Simulation summary

Q: What does HISS give for a (100) slab of KAg2PSe4 [#121] (3.4 Å thick film)?
A: The CBM depth below vacuum is 2.98 eV.

Task: estimate the DFT-r2SCAN result for a (11-20) slab of MgCd4S3Se2 [#160] (8.3 Å thick film).
Answer: CBM depth below vacuum 4.01 eV

Task: estimate the HISS+SOC result for a (101) slab of PtTe [#131] (10.2 Å thick film).
Answer: CBM depth below vacuum 4.68 eV

Q: What does r²SCAN+SOC give for a (110) slab of wurtzite-stannite Ag2ZnSiS4 (10.0 Å thick film)?
A: The CBM depth below vacuum is 3.38 eV.

Q: What does DFT-HSE06 give for a (010) slab of HgZn3Te4 [#8] (10.9 Å thick film)?
A: The CBM depth below vacuum is 3.58 eV.

Q: What does rev-vdW-DF2 give for a 2D form of As4S3Te3 [#8] (2-layer) (remark: doubtful)?
A: The CBM depth below vacuum is 5.97 eV.

Q: What does DFT-HSE06 give for a (110) slab of Sr2Ru3O8 [#12] (5.4 Å thick film)?
A: The CBM depth below vacuum is 2.90 eV.

Q: What does r²SCAN+D4 give for a (11-20) slab of CdInPSe [#160] (6.3 Å thick film)?
A: The CBM depth below vacuum is 4.09 eV.